Simulation summary

Task: estimate the rev-vdW-DF2 result for a layer of adsorbed CHC on aluminum-terminated RuAl (100) (simulation cell of 1.07 nm² in the surface plane).
Answer: WF at 0.9 per nm² 3.63 eV, mean atoms-in-molecules (Bader) net charge per adsorbate at 0.9 per square nanometre -2.07 e, WF at 1.9 per nm² 3.84 eV, mean atoms-in-molecules (Bader) net charge per adsorbate at 1.9 per square nanometre -2.08 e, WF at 3.7 per nm² 4.00 eV and mean atoms-in-molecules (Bader) net charge per adsorbate at 3.7 per square nanometre -1.96 e

Q: What does GGA-PBEsol give for S segregated at the Σ9 (114)[1-10] symmetric tilt grain boundary in fcc Ir (1 solute atom per 1.25 nm²) (remark: the same calculation in r2SCAN missed its lab check)?
A: The energy change on moving the solute from a substitutional site in bulk Ir to the most stable segregation site is -1.69 eV.

Q: What does HSE06-D3(BJ)//r2SCAN+rVV10 with a ωB97M-V cluster correction give for the reaction O-SiH2(NEt2)* + OH → O-SiH(NEt2)* + H2O (hydrogen abstraction by a radical; following O-H* + SiH2(NEt2)2 → O-SiH2(NEt2)* + HNEt2; the grafted Si is bonded to one O of the surface) on SiO2(101) (α-cristobalite, 4.9 single silanols/nm²) (periodic cell with a 1.63 nm² cross section) (remark: not checked against measurements)?
A: The overall reaction energy ΔE (isolated reactants → isolated products) is -1.10 eV, the reaction energy from isolated reactants to adsorbed products (before desorption) is -1.67 eV and the energy required to desorb the gaseous product is 0.57 eV.

Q: What does r²SCAN give for a Zn atom (bonded to 5 O; to 4 O without the defect; 3.82 Å from the defect) at interstitial H (charge -1; as H on metal; nearest metals Zn at 1.8 Å, In at 1.8 Å, In at 2.6 Å, In at 3.2 Å and Ga at 3.3 Å) in amorphous InGaZnO4 (remark: not checked against measurements; a learned potential made the glass; usually not the lowest form at this charge; includes a lasting rearrangement of the glass; without the cell's charged background, about 0.2 eV higher per unit of positive charge; with the core hole its sign may differ)?
A: The initial-state Zn 1s core-level shift (CLS) from the mean Zn binding energy in the defect-free film is 0.03 eV and the ΔE_B(Zn 1s, initial state) with respect to the same site in the defect-free cell is -0.43 eV.

Q: What does HSE give for a Sb substitutional on As (Sb_As) in CuAu-I GaAlAs2 (alloy with ordered site occupancies)?
A: The stable dopant charge state q (the only one) is 0.00 e.

Q: What does transition-state theory on optB88-vdW//r2SCAN+rVV10 give for HfCl4 adsorbed on a full inhibitor layer of 1-hexyne (bound by BuCCH → C6H9* + ½ H2; 6.3 per nm²), less one molecule per cell, on bare Ru(0001) (1.57 nm² cell) (remark: not checked against measurements; with estimated vibrations)?
A: The log10 of the first-order rate constant for molecular desorption in s⁻¹ at 150 °C is 11.9 and the log10 of the first-order rate constant for molecular desorption in s⁻¹ at 250 °C is 12.8.

Q: What does r2SCAN-D4//ωB97X-D3(BJ) give for the gas-phase dissociative ionization e⁻ + C6H5Br → Ph + Br⁺ + 2 e⁻ (parent molecule: bromobenzene)?
A: The minimum energy thermochemically required for the reaction at 0 K is 15.19 eV.

Task: estimate the transition-state theory with Eckart tunneling on ωB97M-V//ωB97X-D3(BJ) result for the gas-phase abstraction MoO2F2 + CH3 → MoO2F + CH3F (remark: not checked against measurements).
Answer: decadic logarithm of the reaction rate constant in cm³ per molecule per second at 100 °C in the high-pressure limit -27.7, decadic logarithm of the reaction rate constant in cm³ per molecule per second at 200 °C in the high-pressure limit -24.6, decadic logarithm of the reaction rate constant in cm³ per molecule per second at 300 °C in the high-pressure limit -22.5 and decadic logarithm of the reaction rate constant in cm³ per molecule per second at 400 °C in the high-pressure limit -21.0

Task: estimate the ωB97M-V//ωB97X-D3(BJ) result for the gas-phase dissociation SnMe3(SiMe3)⁺ → SnMe3⁺ + SiMe3 (remark: not checked against measurements).
Answer: dissociation energy (T = 0 K) 1.68 eV

Q: What does ωB97X-D3(BJ) give for gaseous Al(iPr)3⁺ (doublet, cation of: triisopropylaluminium)?
A: The Hirshfeld charge of the aluminum atom is 0.62 e, the least positive Hirshfeld charge on one isopropyl ligand is -0.01 e, the most positive Hirshfeld charge on one isopropyl ligand is 0.40 e, the Hirshfeld spin on Al is 0.12, the lowest Hirshfeld spin population on one isopropyl ligand is 0.07 and the highest Hirshfeld spin population on one isopropyl ligand is 0.76.

Task: estimate the r2SCAN + SOC + Boltzmann transport with a constant relaxation time result for LaRh3 in P63/mmc (r2SCAN-optimized geometry) (remark: the same calculation in r2SCAN missed its lab check on Hall coefficients for a constant mean free path).
Answer: weak-field ordinary Hall coefficient at 295 K with the magnetic field along the a axis -2.48 ×10⁻¹⁰ m³/C, ordinary weak-field Hall coefficient at 295 K with the field along the c axis (negative for electron-like carriers) 1.82 ×10⁻¹⁰ m³/C and ordinary Hall coefficient R_0 in the weak-field limit at 295 K, averaged over directions (negative for electron-like carriers) -1.05 ×10⁻¹⁰ m³/C

Q: What does ωB97M-V/SMD//B3LYP-D4 give for the aqueous reaction CH3C(O)OOH + H15FSi10 (SMILES F[Si]12[SiH2][SiH]3[SiH2][SiH]([SiH2][SiH]([SiH2]3)[SiH2]1)[SiH2]2) → CH3COOH + H15FOSi10 (SMILES F[Si]12O[SiH2][SiH]3[SiH2][SiH]([SiH2][SiH]([SiH2]3)[SiH2]1)[SiH2]2) (undissociated molecules at 1 mol/L in pure water, no explicit solvent) (remark: checked against only a few measurements)?
A: The ΔG_rxn at 25 °C is -502.9 kJ mol⁻¹ and the electronic energy difference ΔE_el (products minus reactants) is -508.7 kJ mol⁻¹.

Task: estimate the RPBE on rescaled r2SCAN geometries result for cleavage through a sheet of V on Al sites in the (111) plane of Al in Fm-3m (3.63 V per nm² or 1 per 4 primitive cells of the plane, neutral cell, cut between atomic planes 2.30 Å apart) (remark: not checked against measurements).
Answer: relaxed W_sep (total for the two surfaces) 1.736 J m-2

Task: estimate the PBEsol ΔSCF on r2SCAN+rVV10 geometries result for a Cl atom (bonded to Hf; one of 4 alike) of intact adsorbed HfCl4 on OH/H-terminated Si(100)-(2×1) (one of each per dimer, all OH on the same side of the dimer row) (0.85 nm⁻² coverage) (remark: its lab check passed, but had no case like this).
Answer: E_B(Cl 2p3/2) (adsorbate-free surface E_vac = 0, calibrated to one experimental line) 202.98 eV

Task: estimate the transition-state theory on rev-vdW-DF2//r2SCAN+rVV10 result for the etch step F2(g) → F (on a further Si) + F (on its neighbour Ge and a further Si), with the surface's Ge-Si parted (the first reaction of F2 near the Ge-Ge back bond of (*Ge)2GeF2; once the site has reacted with 1 F2) on Si0.5Ge0.5(100)-(2×1), with one F on each dimer atom (1.22 nm² cell) (remark: r2SCAN+rVV10 missed its lab check on barriers; another bond may react more easily; one random arrangement of the alloy; the saddle may be that of another motion).
Answer: log10 of the pseudo-first-order rate constant in s⁻¹ per free site, from the gas at 1 Torr and 25 °C 4.2, log10 of the pseudo-first-order rate constant in s⁻¹ per free site, from the gas at 1 Torr and 250 °C 3.9 and log10 of the pseudo-first-order rate constant in s⁻¹ per free site, from the gas at 1 Torr and 600 °C 3.9

Q: What does BEEF-vdW on rescaled rev-vdW-DF2 geometries give for I_Si in CoSi(100) (Co/Si-terminated, site depth 3.0 Å) (remark: the same calculation in rev-vdW-DF2 missed its lab check on pure metals)?
A: The energy of segregation from the corresponding site 4.4 Å deep to this site (negative if favorable) is -0.38 eV.

Q: What does r2SCAN-D4//ωB97X-D3(BJ) give for gaseous HfMeCl (name: chloro(methyl)hafnium)?
A: The triplet energy relative to the singlet (without ZPE) is 0.22 eV.

Q: What does PBE0-D3(BJ)//ωB97X-D3(BJ) give for the loss of NH2 from SiCl(NH2)2 to give SiCl(NH2) in the gas phase (remark: not checked against measurements)?
A: The BDE at 0 K is 2.59 eV.

Task: estimate the PBEsol on rescaled r2SCAN geometries result for a freestanding (0001) thin film (t = 0.48 nm) of molybdenum phosphide in P-6m2 (conduction along [1-100] at 300 K, 3 layers of atoms, each face ending in phosphorus) (remark: not checked against measurements; a lower magnetic state may have been missed).
Answer: ballistic conductance per width G/W at -0.2 eV relative to the Fermi level 8.28 G₀/nm, ballistic conductance per width G/W at -0.1 eV relative to the Fermi level 7.84 G₀/nm, ballistic conductance per width G/W at +0.1 eV relative to the Fermi level 8.20 G₀/nm and ballistic conductance per width G/W at +0.2 eV relative to the Fermi level 8.15 G₀/nm

Q: What does LC-ωPBE-D3(BJ)/SMD//B3LYP-D4 give for Si-Cl bond breaking on halogen-etched silicon with H2O as the attacking species (SiH(SiH3)2-Cl cluster, aq.) (microsolvated by 3 additional waters, in pure water, associative channel) (remark: this method missed its lab check; no saddle was found, so a constrained structure stands in for it)?
A: The first transition-state free energy referenced to the reactants at infinite separation (silicon–oxygen bond formation, 25 °C) is 27.7 kJ mol⁻¹.

Task: estimate the r2SCAN-D4//ωB97X-D3(BJ) result for dissociative ionization of gas-phase RuCl3Br by electron impact to give RuCl2Br⁺ + Cl + 2e⁻ (remark: not checked against measurements; a ground state's spin is unsure).
Answer: minimum energy thermochemically required for the reaction at 0 K 11.72 eV

Q: What does HSE give for wurtzite AlN with Dy on 33.3% of the cation sites (stress-free, one quasi-random Al32Dy16N48 cell)?
A: The clamped static relative permittivity perpendicular to the c axis is 10.08 and the static k value along c at fixed strain is 13.33.

Q: What does RPBE//rev-vdW-DF2 give for an adlayer of PtCp on Pt(111) (1.29 nm² cell) (remark: not checked against measurements)?
A: The mean formation energy per adsorbate at 0.8 per nm², against Pt(s), CH4(g) and H2(g) is 6.15 eV, the mean formation energy per adsorbate at 3.1 per nm², against Pt(s), CH4(g) and H2(g) is 6.93 eV and the mean formation energy per adsorbate at 5.4 per nm², against Pt(s), CH4(g) and H2(g) is 7.88 eV.

Q: What does r2SCAN + defect scattering theory give for a vacancy on the Ta sublattice (V_Ta) in tantalum trialuminide in I4/mmm (D0_22 structure) (remark: not checked against measurements; only the initial slope, as a whole at.% may add far less; spin-orbit coupling would change it)?
A: The average residual resistivity per at.% over crystal directions, dilute limit is 82.9 μΩ cm per at.%, the specific residual resistivity along the a axis (dilute limit) is 91.0 μΩ cm per at.% and the residual resistivity increase per at.% of defects along [001], dilute limit is 66.7 μΩ cm per at.%.